First-principles data

Compound; Symmetry; Functional; Remark; Formation energy per atom [eV per atom]
Fe3Co2Pt4; C2/m; PBEsol; -; -0.13
ScZrRuAg; P4mm; HSE06; doubtful: it includes the strain energy of another functional's geometry; -0.51
LaCe3Pt16In4; P-43m; PBEsol; -; -0.80
Co5Si3; Cmmm; LDA; doubtful; -0.62
Sc4AsTe2Se2; C2/m; PBEsol; -; -1.40
Mg2InN; P63/mmc; r2SCAN; -; -0.56
In3Ga3P2SbAs3; P1; PBEsol; -; -0.20
GeSi5; P2_1/m; LDA; doubtful: it includes the strain energy of another functional's geometry; 0.01
SrPt2Ge; P6_3/mmc; HSE06; doubtful: it includes the strain energy of another functional's geometry; -0.82
Ca3Ga2P4; C2/c; HSE06; -; -0.97
Ba2IrCuS6; I4/m; MACE-MPA-0 (machine-learned potential); -; -0.88
Zr6CuGaGe; P-6; vdW-DF2; -; -0.31
Y2Sc3In2N7; I4mm; r2SCAN; -; -1.46
AuO; P2_1/c; SevenNet-l3i5 (machine-learned potential); doubtful: it relaxed to a cell whose proportions differ from the given one's by over 8%; -0.01
Cs3Rb2AuBi2; R-3m; HSE06; -; -0.46
Hf3TiV2Ta4C10; Pm; r2SCAN; -; -0.83
ZrTa2MoS8; Pmm2; r²SCAN+rVV10; -; -1.28
Ba7Sr4Ca; P-3m1; HSE06; doubtful: it includes the strain energy of another functional's geometry; 0.03
MgCd3Hg4Se8; C2; PBEsol; -; -0.41
Ag7AuGa2Sb; Cm; PBEsol; -; -0.03
TaNbCo; Fmmm; MACE-MPA-0 (machine-learned potential); -; -0.22
SrAu2Sn2; P2_1/m; r2SCAN; -; -0.59
In8P7N; P3m1; MACE-MPA-0+D3(BJ) (machine-learned potential); -; -0.12
Ru3OsP2O10; C2/m; MACE-MPA-0 (machine-learned potential); -; -1.26